1. a free-standing (110) film of 5 cation layers cut from cubic (Fm-3m) ZrO2, bare, held to its symmetry: r²SCAN+rVV10 (remark: not checked against measurements; keeps its phase only while its symmetry is held; the k-mesh can miss a band edge) ionisation energy I (mean of top and bottom faces) 4.96 eV, mean electron affinity of the two faces 1.73 eV, calculated band gap (counting any surface states) 3.23 eV